Crystal & Symmetry & Theory & Result \\
\hline
Sc(IO3)3 & R-3 & r²SCAN+SOC & valence-band spin-splitting energy 0.00 meV; k-linear spin-splitting coefficient of the valence band 0.00 eV Å; conduction band spin-splitting energy 0.00 meV; spin-splitting strength α in the conduction band 0.00 eV Å \\
Cd2(AsO4)F & C2/c & r²SCAN+SOC & valence-band spin-splitting energy 0.00 meV; k-linear spin-splitting coefficient of the valence band 0.00 eV Å; conduction band spin-splitting energy 0.00 meV; spin-splitting strength α in the conduction band 0.00 eV Å \\
Mg2NbBO6 & Pnma & r²SCAN+SOC & valence-band spin-splitting energy 0.00 meV; k-linear spin-splitting coefficient of the valence band 0.00 eV Å; conduction band spin-splitting energy 0.00 meV; spin-splitting strength α in the conduction band 0.00 eV Å \\
MgZnO2 & Pmc21 & r²SCAN+SOC & valence-band spin-splitting energy 0.00 meV; k-linear spin-splitting coefficient of the valence band 0.05 eV Å; conduction band spin-splitting energy 0.00 meV \\
LaAgTe2 & P21/c & r²SCAN+SOC & valence-band spin-splitting energy 0.00 meV; k-linear spin-splitting coefficient of the valence band 0.00 eV Å; conduction band spin-splitting energy 0.00 meV; spin-splitting strength α in the conduction band 0.00 eV Å \\
K2Ag2CaCl6 & C2/m & r²SCAN+SOC & valence-band spin-splitting energy 0.00 meV; k-linear spin-splitting coefficient of the valence band 0.00 eV Å; conduction band spin-splitting energy 0.00 meV; spin-splitting strength α in the conduction band 0.00 eV Å \\
K2Cu2HfS4 & C2/m & r²SCAN+SOC & valence-band spin-splitting energy 0.00 meV; k-linear spin-splitting coefficient of the valence band 0.00 eV Å; conduction band spin-splitting energy 0.00 meV; spin-splitting strength α in the conduction band 0.00 eV Å \\
C7H14Cl2O3 & Pmn21 & r²SCAN+SOC & valence-band spin-splitting energy 0.00 meV; conduction band spin-splitting energy 0.00 meV \\
CsICl2 & R-3m & r²SCAN+SOC & valence-band spin-splitting energy 0.00 meV; k-linear spin-splitting coefficient of the valence band 0.00 eV Å; conduction band spin-splitting energy 0.00 meV; spin-splitting strength α in the conduction band 0.00 eV Å \\
CaSn2S3 & I4/mmm & r²SCAN+SOC & valence-band spin-splitting energy 0.00 meV; k-linear spin-splitting coefficient of the valence band 0.00 eV Å; conduction band spin-splitting energy 0.00 meV; spin-splitting strength α in the conduction band 0.00 eV Å \\
AgPbSeF & P4/nmm & r²SCAN+SOC & valence-band spin-splitting energy 0.00 meV; k-linear spin-splitting coefficient of the valence band 0.00 eV Å; conduction band spin-splitting energy 0.00 meV; spin-splitting strength α in the conduction band 0.00 eV Å \\
AlBr3·6H2O & R-3c & r²SCAN+SOC & valence-band spin-splitting energy 0.00 meV; k-linear spin-splitting coefficient of the valence band 0.00 eV Å; conduction band spin-splitting energy 0.00 meV; spin-splitting strength α in the conduction band 0.00 eV Å \\
Na2TlAgCl6 & R3 & r²SCAN+SOC & valence-band spin-splitting energy 19 meV; k-linear spin-splitting coefficient of the valence band 0.26 eV Å; conduction band spin-splitting energy 0.00 meV \\
C19H15FeNO3 & P-1 & r²SCAN+SOC & valence-band spin-splitting energy 0.00 meV; k-linear spin-splitting coefficient of the valence band 0.00 eV Å; conduction band spin-splitting energy 0.00 meV; spin-splitting strength α in the conduction band 0.00 eV Å \\
MnZn2H5 & Imm2 & r²SCAN+SOC & valence-band spin-splitting energy 0.00 meV; conduction band spin-splitting energy 0.00 meV \\
NaAgMoO4 & Pnma & r²SCAN+SOC & valence-band spin-splitting energy 0.00 meV; k-linear spin-splitting coefficient of the valence band 0.00 eV Å; conduction band spin-splitting energy 0.00 meV; spin-splitting strength α in the conduction band 0.00 eV Å \\